With optB88-vdW//rev-vdW-DF2, we obtain for the reaction Al(CH3CH(CH2)CH3)(Me-amd)* → Al(Me-amd)* + CH3CH(CH2)CH3* on Al/Cu-terminated η2-CuAl(001) (axes b < c < a) (Me-amd: N,N'-dimethylacetamidinate) (remark: this method puts whole depositions too far uphill) an energy of reaction with all species adsorbed separately of 0.60 eV.
Calculations on the reaction O-GeH3* + NH3 → O-GeH2(NH2)* + H2 (co-reactant's ligand exchange; following O-H* + Ge2H6 → O-GeH3* + GeH4; the grafted Ge is bonded to one O of the surface; GeH3 = germyl) on hydroxylated α-cristobalite SiO₂(101) (single silanols, 4.9 OH/nm²) (1.63 nm² cell) with transition-state theory on rev-vdW-DF2//r2SCAN+rVV10 (remark: r2SCAN+rVV10 missed its lab check on barriers) yield a log10(r/s⁻¹) per free site from the gas at 1 Torr and 100 °C of -12.9, a log10(r/s⁻¹) per free site from the gas at 1 Torr and 200 °C of -10.1, a log10(r/s⁻¹) per free site from the gas at 1 Torr and 300 °C of -8.2, a log10(r/s⁻¹) per free site from the gas at 1 Torr and 400 °C of -6.9, a base-10 log of the elementary-step rate constant, in s⁻¹, from the adsorbed initial state at 100 °C of -11.6 and a base-10 log of the elementary-step rate constant, in s⁻¹, from the adsorbed initial state at 200 °C of -7.0.
Calculations on an O atom (bonded to 5 Zn; to 4 Zn without the defect; 3.53 Å from the defect) at an O vacancy with one H 4.0 Å away (charge -1; as H on metal; the missing O was bonded to 4 Zn; the metals nearest to the vacant site are In at 1.9 Å, Zn at 2.0 Å, Zn at 2.0 Å, Zn at 2.0 Å and In at 3.2 Å) in amorphous indium zinc oxide with an atomic In:Zn ratio of 1:5 with LAK on r2SCAN geometries (remark: such values missed their lab check; a learned potential made the glass; it may ionize in a larger cell; metals trap two of the electrons, and in HSE06 such forms are almost never as stable as charge +1) yield a C_Q(¹⁷O) of -2.61 MHz.
Calculations on the conversion of adsorbed Mo(NH)Br₄ to adsorbed Mo(HBr)NBr₃ on Mo/N-terminated β-Mo₂N(001) with optB88-vdW//rev-vdW-DF2 (remark: the same calculation in rev-vdW-DF2 missed its lab check; no saddle was found on the path) yield a barrier along the proposed path, relative to the adsorbed reactant of 1.65 eV.
With PBEsol on HSE06 geometries, we obtain for a Ga dangling bond (backed by two As and one O) (charge +1; 0.8 Å into the In0.5Ga0.5As from the interface; nearest its centre are Ga at 0.0 Å, O at 1.8 Å and As at 2.4 Å) in a stack of Al₂O₃ on In₀.₅Ga₀.₅As(001) with cation termination (remark: atoms' shifts narrowly missed their lab check; one small model of the interface; the alloy is an ordered stand-in) a defect-induced O 1s BE shift in the initial-state approximation (one atom, 4.2 Å from the defect center) of 0.17 eV, a mean defect-induced chemical shift of the indium 3d binding energy (initial state, 2 atoms at 4.3 Å from the defect centre) of 0.23 eV, a defect-induced As 3d BE shift in the initial-state approximation (one atom, 4.4 Å from the defect center) of 0.22 eV and a defect-induced O 1s BE shift in the initial-state approximation (one atom, 4.4 Å from the defect center) of 0.17 eV.
With ωB97M-V//ωB97X-D3(BJ), we obtain for the gas-phase oxidative addition Mo(EtCp)2 + CH3CH2I → Mo(C2H5)(EtCp)2I an Eckart-barrier tunneling enhancement factor at the highest saddle point of the singlet route at 100 °C of 1.1, an Eckart-barrier tunneling enhancement factor at the highest saddle point of the singlet route at 200 °C of 1.1, an Eckart-barrier tunneling enhancement factor at the highest saddle point of the singlet route at 300 °C of 1 and an Eckart-barrier tunneling enhancement factor at the highest saddle point of the singlet route at 400 °C of 1.
Calculations on an O atom (bonded to 2 Si at 1.71 to 1.76 Å and 1 Zr at 2.16 Å; 1.5 Å from the defect's centre; 0.7 Å into the amorphous SiO2 from the interface) at an O vacancy (charge +2; 0.3 Å into the amorphous Hf0.5Zr0.5O2 from the interface) in a stack of non-crystalline Hf₀.₅Zr₀.₅O₂ layer over a non-crystalline SiO₂ underlayer with r2SCAN ΔSCF on HSE06 geometries (remark: atoms' shifts narrowly missed their lab check; one small model of the interface; includes a wider rearrangement of the stack; atoms move off their sites; includes this model's interface dipole) yield an O 1s core-level shift with respect to the mean binding energy in the interior of a-Hf₀.₅Zr₀.₅O₂ without the defect of 3.69 eV.
Calculations on Si₃H₈ adsorbed on the Si-terminated (111) face of C54-type TiSi₂ after preadsorption of 13.2 F atoms per nm² (1.36 nm² cell) with RPBE//rev-vdW-DF2 (remark: the same calculation in rev-vdW-DF2 missed its lab check on clean surfaces; the surface itself rearranges; the layer rearranges into a lower form than its reference; it may split as it lands; an adsorbed state may be short-lived; the layer has a lower arrangement that the search missed; the search may have missed a lower arrangement of the layer; may include a further rebuilding of the surface; the layer is metastable; it binds differently on the clean surface) yield a change in E_ads with respect to the pristine surface (positive = less strongly bound) of -0.17 eV.
With ωB97M-V/SMD//B3LYP-D4, we obtain for the aqueous cleavage of the Si-O bond of SiF3-OGa(OH)2(H2O) (a cluster model of a silicate of Ga) by HF (3 further explicit waters, etchant at 1 mol/L, associative path) (remark: this method missed its lab check; the metal has fewer neighbors than in many solids, so may react far more easily than its film; the metal may hold too few waters; forms with a further bridge, which can be much lower, were left out) a free energy of activation ΔG_act (25 °C, max. rise from reactants or any prior minimum) of 34.3 kJ mol⁻¹ and a log₁₀(k_TST/s⁻¹) per bond (25 °C, [etchant] = 1 M) of 6.8.
Calculations on Fe on Ga's site next to Sn on Ga's site in wurtzite GaN (space group P63mc) (charge +1, spin 5/2, about Cs symmetry, nucleus: Sn with 4 N at 2.03 to 2.04 Å, part of the defect, 3.24 Å from the atom with the most spin) with HSE06 (remark: the isotropic part lacks core polarization) yield an isotropic component of the tin-119 hyperfine tensor of -19.6 MHz and an anisotropic part (A∥ − a)/2 of the ¹¹⁹Sn hyperfine interaction of -2.17 MHz.
With G0W0@ωB97X-D3(BJ)//ωB97X-D3(BJ), we obtain for gaseous SiMe(NMe2)2 (name: bis(dimethylamido)(methyl)silicon) (remark: not checked against measurements) a vertical ionization energy from occupied level 19 (counted from the HOMO, degenerate levels as one) of 22.3 eV, a vertical ionization energy from occupied level 20 (counted from the HOMO, degenerate levels as one) of 22.8 eV, a vertical ionization energy from occupied level 21 (counted from the HOMO, degenerate levels as one) of 27.4 eV and a vertical ionization energy from occupied level 22 (counted from the HOMO, degenerate levels as one) of 27.8 eV.
Calculations on the gas-phase ion-pair formation e⁻ + Hf(iPr)Cl3 → HfCl3⁻ + iPr⁺ + e⁻ with CCSD(T)//ωB97X-D3(BJ) (remark: not checked against measurements) yield a thermochemical threshold at 0 K of 9.01 eV.
With RPBE//r2SCAN+rVV10, we obtain for the etch step (*Ge)2(*GeCl)SiCl + Cl(g) → (*Ge)(*GeCl)SiCl2 + *Ge• (Cl• breaking the Si-Ge back bond, from the Si side; Ge in place of three of the site's Si neighbours) on (2×1)-reconstructed Si(100) carrying one Cl on every dimer atom (1.18 nm² cell) (remark: not checked against measurements; its electronic state is in doubt; without the halogen atom's spin-orbit coupling) a reaction energy with the separated reactants as the zero of energy of -0.92 eV.
Calculations on one Mg adatom at the triangular-microfaceted B step of the Rh(111) surface with RPBE yield an adsorption energy difference between the foot of the step and the terrace (step minus terrace, negative if the step is favored) of -0.588 eV.
With PBEsol, we obtain for BaTiO₃ perovskite (1 In replacing Ti, 1 H interstitial, 8-f.u. cell) (lowest arrangement found, stress-free, space group P1, pseudocubic axes a ≤ b ≤ c) (remark: the same calculation in r2SCAN+rVV10 missed its lab check; the cell is polar, so this may be a frozen ferroelectric's response) a soft-mode frequency (E ∥ a) of 124 1/cm, a polar soft-mode frequency ω_SM along b of 134 1/cm, a wavenumber of the soft transverse optical phonon polarised along c of 156 1/cm, a fraction of the a-axis ionic permittivity due to the soft mode of 0.36, a soft-mode share of the b-axis lattice permittivity of 0.19 and a fractional soft-mode contribution to ε_ion along c of 0.24.
Calculations on an In atom (with a share of the trapped electrons; neighbours O at 2.21, 2.26, 2.34 and 2.54 Å; nearest metal Ga at 3.19 Å; 1.75 Å from the defect) at an O vacancy (charge 0; the missing O was bonded to 1 In, 1 Ga and 1 Zn; nearest metals In at 1.8 Å, Ga at 2.5 Å, Zn at 2.6 Å, Zn at 2.7 Å and In at 3.3 Å) in amorphous oxide with a metal composition of In:Ga:Zn = 3:2:1 with r2SCAN ΔSCF (remark: not checked against measurements; a learned potential made the glass; it may ionize in a larger cell) yield a ΔE_B(In 3d) with respect to the pristine-film In average of -0.89 eV.
With r2SCAN+rVV10, we obtain for the 8-formula-unit SrTiO₃ perovskite supercell with 1 Na substituted for Sr and 1 Ta for Ti (one quasi-random cell, stress-free, space group Cm) (remark: not checked against measurements) a proportion of the valence band edge derived from oxygen states of 0.98, a Ti character of the CBM of 0.82, a Ta character of the CBM of 0.10 and an O character of the CBM of 0.05.
With r2SCAN, we obtain for an O atom (bonded to 1 Ga and 2 Zn; 3.29 Å from the defect) at an O vacancy holding one H (charge +1; as H on metal; the missing O was bonded to 4 Zn; nearest metals Zn at 2.0 Å, Zn at 2.0 Å, Zn at 2.9 Å, Zn at 2.9 Å and Zn at 3.3 Å) in amorphous oxide with a metal composition of In:Ga:Zn = 1:3:6 (remark: such values missed their lab check; a learned potential made the glass) a C_Q(¹⁷O) of 3.28 MHz and a η (EFG) of 0.22.
With BEEF-vdW on rev-vdW-DF2 geometries, we obtain for an ordered monolayer of the carboxylic acid C12H22O2 (R-COOH → RCOO* + ½ H2, R = undec-10-enyl) on bare Ir(111) surface (3.93 molecules per nm², 1 per cell) (remark: this kind of calculation missed its lab check; such changes were mostly too negative) a work function change upon coating of -1.63 eV.
Calculations on an F atom (bonded to C; one of 2 alike) of intact adsorbed CF2 on bare α-Al2O3(0001) (coverage 0.73 per nm²) with r2SCAN ΔSCF on r2SCAN+rVV10 geometries (remark: not checked against measurements; at best metastable, as a reacted form is lower) yield a F 1s binding-energy shift excluding final-state relaxation, relative to F bound to C in gaseous CF₂ of -0.13 eV.
Calculations on C on Ga's site with added H near the interface of Si3N4 on the polar faces of GaN (3.7 Å into the GaN from interface 1, the Ga face, (0001), of GaN against Si3N4) with HISS (remark: one site in one model; the passivant doesn't stay bonded at the defect; the same calculation in HSE06 missed its lab check) yield an E_t − E_v (+2/0), GaN of 2.37 eV.
Calculations on a near-interface oxygen interstitial in Al₂O₃/4H-SiC(0001) (5.2 Å into the amorphous Al2O3 from interface 2, the C face, (000-1), of 4H-SiC against Al2O3, bonded to 2 Al at charge 0, bonded to 3 Al at charge -2) with HSE06 (remark: one site in one model; the defect moves or rebonds away from this site; its depth differs with its charge; this method missed its lab check) yield an ε(0/-2) − E_VBM, 4H-SiC of 0.24 eV, a 0/-2 defect level measured down from the conduction-band bottom of 4H-SiC of 2.89 eV, a (0/-2) charge transition level above the a-Al₂O₃ VBM of 2.22 eV and a (0/-2) charge transition level below the CBM of amorphous Al₂O₃ of 3.22 eV.
Calculations on the reaction Si-O + H2 → Si-H + H-O of one molecule with one Si-O bond in amorphous-phase Al₂SiO₅ (at one 1.57 Å bond picked for a low transition state, with the attacked Si bonded to 4 O, and the leaving O to 1 Si and 1 Al at an angle of 121° to the bond) with r2SCAN+rVV10 (remark: a learned potential made the glass) yield a ZPE correction to the energy of the reactant complex (relative to the isolated molecule and pristine glass) of 0.14 eV.
Calculations on Co migration by the vacancy mechanism in ZrC (space group Fm-3m) (on Zr's site, paired with a vacancy of Zr) with PBEsol on r2SCAN geometries (remark: not checked against measurements) yield an E_b(solute–vacancy), with E_b > 0 for attraction of 2.70 eV.